{"formula": "Au3AsSe4(102) slab", "sg": "I-42m, No. 121", "xc": "r²SCAN+D4", "E_surf [J/m^2]": 0.15}
{"formula": "Nb2V4O9(0001) slab", "sg": "P3c1, No. 158", "xc": "DFT-r2SCAN", "remark": "may be polar", "E_surf [J/m^2]": 1.44}
{"formula": "Al2SiO5", "sg": "C2/c", "case": "(10-1) surface", "xc": "DFT-r2SCAN", "E_surf [J/m^2]": 1.55}
{"formula": "Li2La2Ge3", "sg": "Cmcm", "case": "(112) surface", "xc": "DFT-r2SCAN", "E_surf [J/m^2]": 0.91}
{"formula": "ZnGe2(NH3)2(CH3)2S4(001) slab", "sg": "I212121, No. 24", "xc": "DFT-r2SCAN", "E_surf [J/m^2]": 0.20}
{"formula": "Ca4Y2Mn3Al9(01-12) slab", "sg": "P-3m1, No. 164", "xc": "DFT-r2SCAN", "E_surf [J/m^2]": 1.18}
{"formula": "K2TlBi2F10(001) slab", "sg": "P4/mbm, No. 127", "xc": "DFT-r2SCAN", "remark": "may be polar", "E_surf [J/m^2]": 1.18}
{"formula": "Ti2MoFe6", "sg": "R-3m", "case": "(11-26) surface", "xc": "DFT-r2SCAN", "E_surf [J/m^2]": 2.65}